DFT results

tetragonal copper cadmium sulfide (CuCdS2) [P-4m2, #115] by DFT-LDA -> formation energy from the elements -0.46 eV atom⁻¹
cubic silver yttrium bromide (Ag3YBr6) [Fm-3m, #225] by DFT (PBE) (remark: doubtful: it includes the strain energy of another functional's geometry) -> formation energy from the elements -0.71 eV atom⁻¹